crystal; symmetry; system; method; remark; result
TiNbB4; P-3m1; neutral Nb monovacancy (VNb), cell size N_atoms = 54; SCAN; -; density of states within about 0.4 eV of the Fermi level 0.197 states/eV per atom
NiCu3; Fm-3m; -; r2SCAN; -; density of states within about 0.4 eV of the Fermi level 0.447 states/eV per atom
Au; I4/mmm; Li substituting for Au, under +1.6% of biaxial strain in the (001) plane, 1 in 27; PBEsol; doubtful: the k-mesh, or the interpolation on it, may be too coarse; density of states within about 0.4 eV of the Fermi level 0.266 states/eV per atom
CoCuSi2; Pmc21; Pt-for-Co substitution (PtCo), x_Pt = 25%; r2SCAN; -; density of states within about 0.4 eV of the Fermi level 0.310 states/eV per atom
Nb3WSe4S4; P1; -; PBE+D3(BJ); doubtful; density of states within about 0.4 eV of the Fermi level 0.554 states/eV per atom
cubic perovskite SrTaO3; Pm-3m; -; r2SCAN; doubtful; density of states within about 0.4 eV of the Fermi level 0.248 states/eV per atom
RuCuAl4; R-3m; -; BLYP; -; density of states within about 0.4 eV of the Fermi level 0.392 states/eV per atom
Ge2Si3C3Sn2; R3m; In substituting for Ge (site 2 of 2), 12.5% In; PBE; -; density of states within about 0.4 eV of the Fermi level 0.102 states/eV per atom
Pt2Al3; P-3m1; -; TPSS; -; density of states within about 0.4 eV of the Fermi level 0.189 states/eV per atom
Ta3CN2; Amm2; Bi-for-Ta substitution (BiTa) (3-fold site), x_Bi = 8.33%; PBEsol; -; density of states within about 0.4 eV of the Fermi level 0.286 states/eV per atom
CsCl-type BeCo; -; neutral antisite Be on the Co sublattice (BeCo), cell size N_atoms = 32; PBE; doubtful: the average over energy may be far from the value at the Fermi level itself, and can even change the other way; "density of states within about 0.4 eV of the Fermi level 0.814 states/eV per atom; spin polarisation near the Fermi level -34.56 %"
Si; Pm-3m; -; revPBE; -; density of states within about 0.4 eV of the Fermi level 0.470 states/eV per atom
γ′-Fe4C; -; -; PBE; -; "density of states within about 0.4 eV of the Fermi level 0.979 states/eV per atom; spin polarisation near the Fermi level -51.29 %; largest spin moment on one atom 3.037 μB"
Hf8B3NO4; R-3m; -; PBEsol; -; "density of states within about 0.4 eV of the Fermi level 0.286 states/eV per atom; energy of mixing from Hf2BO and Hf2NO in the R-3m structure -31.89 meV/atom"
Na2Au; I4/mcm; neutral C in an interstitial position (C_{i}), cell size N_atoms = 24; PBEsol; -; density of states within about 0.4 eV of the Fermi level 0.326 states/eV per atom
TaNbN2; P-6m2; neutral Ta vacancy, 32-atom cell; PBE; -; density of states within about 0.4 eV of the Fermi level 0.248 states/eV per atom
NiFe; C2; Co-for-Fe substitution (CoFe) (site 2 of 3), x_Co = 5.56%; r2SCAN; -; "density of states within about 0.4 eV of the Fermi level 0.679 states/eV per atom; spin polarisation near the Fermi level -58.44 %; net spin moment of the cell 63.08 μB; largest spin moment on one atom 3.017 μB"
Si3C; P3m1; neutral Si monovacancy (VSi) (site 8 of 9), cell size N_atoms = 36; r2SCAN; -; density of states within about 0.4 eV of the Fermi level 0.147 states/eV per atom
Ti3VSi4; Pmmm; -; PBEsol; -; density of states within about 0.4 eV of the Fermi level 0.650 states/eV per atom
Hf4AgZnGa6; C2/m; -; PW91; -; density of states within about 0.4 eV of the Fermi level 0.497 states/eV per atom
MoTaS4; P-6m2; neutral native Ta interstitial (Ta_{i}), cell size N_atoms = 24; PBE; doubtful: the average over energy may be far from the value at the Fermi level itself, and can even change the other way; density of states within about 0.4 eV of the Fermi level 0.280 states/eV per atom
HfTi; Cm; -; r2SCAN; -; density of states within about 0.4 eV of the Fermi level 0.979 states/eV per atom
WTaTe4; P-6m2; neutral W vacancy, 24-atom cell; rev-vdW-DF2; -; density of states within about 0.4 eV of the Fermi level 0.689 states/eV per atom
Cr; Im-3m; neutral Cr vacancy (VCr), cell size N_atoms = 32; r2SCAN; -; density of states within about 0.4 eV of the Fermi level 0.691 states/eV per atom